Calculated properties

Compound & Theory & Result & measured \\
\hline
tetragonal Heusler Rh$_2$FeSn & LDA & magnetic moment per atom 0.90 μ_B/atom & saturation moment per atom = 0.76 μB (tetragonally distorted Heusler, from low-field study) \\
NASICON-type RbTi$_2$(PO$_4$)$_3$ & r2SCAN0 & E$_f$ -2.87 eV per atom & - \\